1. CdSc2O4 (Fd-3m): r2SCAN meta-GGA shear modulus 59 GPa, Young's modulus 158 GPa
2. Te7S(11-20) slab (P3221): r²SCAN+rVV10 surface energy 0.23 J/m2